Calculated properties

Compound & Space group & System & Functional & Remark & Result \\
\hline
BaIr2P2 & I4/mmm & on the lattice of BaIr2As2 & PBEsol & - & phonon-limited basal-plane resistivity at 300 K 42.27 uOhm cm; phonon contribution to the c-axis resistivity at 300 K 43.20 uOhm cm; λ 0.615; electron mean free path λ (300 K) 3.811 nm \\
InBi & P4/nmm & +0.75% shear strain between [100] and [001] & PET-OMat-S (machine-learned potential) & without LO-TO splitting & highest optical phonon frequency at Γ 129 cm⁻¹ \\